DFT results

Compound; Space group; Case; Functional; Remark; Result
PdAgAuSe; C2/m; 2 + 2 superlattice; r²SCAN; -; atomic volume 18.8 Å³/atom
BeAlGaTe4; I-4; 1 + 1 superlattice; r²SCAN; -; theoretical E_gap 1.22 eV
Hf3Zr3PtPd; R-3; (2,2) superlattice; r²SCAN; -; formation enthalpy -0.44 eV atom⁻¹
ScInAl2Sb4; P3m1; (1,1) superlattice; r²SCAN; -; theoretical E_gap 0.00 eV
HfMoTa2O8; P2/m; (1,1) superlattice; rev-vdW-DF2; -; atomic volume 12.9 Å³/atom
Hf2OsAl3; P63/mmc; -; HSE06; -; density of states within about 0.4 eV of the Fermi energy 0.465 states/eV per atom
ScSe2; P4/nmm; -; MS0; doubtful: it includes the strain energy of another functional's geometry; formation enthalpy -1.37 eV atom⁻¹
MgMnMo2O8; P2; 1 + 1 superlattice; HSE06; -; theoretical E_gap 1.98 eV
Lu2TaNbO8; C2; (1,1) superlattice; HSE06; -; formation enthalpy -3.31 eV atom⁻¹
ZrTiAl6; I4mm; (1,1) superlattice; GGA-PBEsol; -; density of states within about 0.4 eV of the Fermi energy 0.322 states/eV per atom
Mn2Co2Pt2AlGa; Pmn21; 2 + 2 superlattice; PET-OMat-S (machine-learned potential); -; bulk modulus 171 GPa
PNCl2; Cmc21; -; evGW@r2SCAN; -; theoretical E_gap 8.36 eV